Compound	Space group	Functional	Mean distance d_avg of the 14 nearest atoms from the Ti site [Å]
Ti3Mo5	C2	r²SCAN	2.918